Simulation summary

HSE06 gives CaO₆RuSrZr [No. 82] a magnetization M of 0.20 μB/atom.
PBEsol predicts that a neutral missing Pt atom (VPt) in fct CoPt (simulation box of 32 atoms) has a DOS within ~0.4 eV of E_F of 1.194 states/eV per atom, a near-E_F spin polarization of -61.95 %, a net μ_spin per cell of 36.73 μB and a largest local spin magnetic moment μ_spin of 1.990 μB.
PBEsol gives ordered Sn₀.₇₅Ge₀.₂₅Te [No. 221] a G_VRH of 34.32 GPa and a modulus of elasticity (Hill average) of 83.44 GPa.
HSE06+D3(BJ)-ATM predicts that Ruddlesden–Popper LaLiO₄Ti has a computed minimum direct band gap of 4.042 eV.
r²SCAN predicts that a neutral missing As atom (VAs) (site 3 of 3) in ordered GaAs₀.₆Sb₀.₄ [No. 8] (simulation box of 30 atoms) has an average outward displacement of the defect's nearest neighbors of -0.632 Å and a maximum host-atom displacement Δr_max of 2.418 Å.
PBE gives a (11-20)-oriented WZ AsGa surface (t_film = 10.1 Å) an avg. NN distance r_NN of 2.474 Å, a film thickness measured between the outermost atomic centers of 8.542 Å and a shortest interatomic distance d_min of 2.443 Å.
PBE+D3(BJ) predicts that Te₅Zr [No. 63] has a mean atomic volume of 31.9 A^3/atom.
PBE gives Cu₂GeO₄ [No. 121] (remark: without LO-TO splitting) a highest-frequency Γ mode without LO–TO splitting of 640 cm-1.
r²SCAN gives AgTa₂ [No. 65] a cell length a of 4.398 Å, a length of lattice vector b of 10.67 Å and a lattice parameter c of 4.506 Å.
r²SCAN gives a neutral As antisite on the In site (AsIn) in AlAs₃GaIn [No. 156] (simulation box of 24 atoms) a computed E_gap (HOMO-LUMO) of 0.000 eV.
PBEsol predicts that a (100)-oriented MoSi₆W₂ surface [No. 12] (t_film = 5.9 Å) has an avg. NN distance r_NN of 2.428 Å, a film thickness measured between the outermost atomic centers of 5.401 Å and a shortest interatomic distance d_min of 2.335 Å.
PBEsol predicts that a (11-20)-oriented AsBrCd₂ surface [No. 156] (t_film = 4.4 Å) has a surface energy per unit area of 0.15 J/m^2.
PBEsol predicts that a (010)-oriented N₄NbTiZr₂ surface [No. 12] (t_film = 7.9 Å) (remark: doubtful: it includes the strain energy of another functional's geometry) has a surface energy per unit area of 2.94 J/m^2.
PBEsol predicts that a (11-20)-oriented ordered Hg₀.₂Zn₀.₈S surface [No. 160] (t_film = 7.7 Å) has an ionization potential (IP) of 5.96 eV.
r²SCAN gives a (11-20)-oriented C₃GeSn₄ surface [No. 160] (t_film = 9.4 Å) (remark: doubtful) a DOS within ~0.2 eV of E_F of 0.121 states/eV per atom.
r²SCAN gives CoNiPd₂ [No. 25] (remark: doubtful: it relaxed to a cell whose proportions differ from the given one's by over 8%) a magnetization M of 0.85 μB/atom.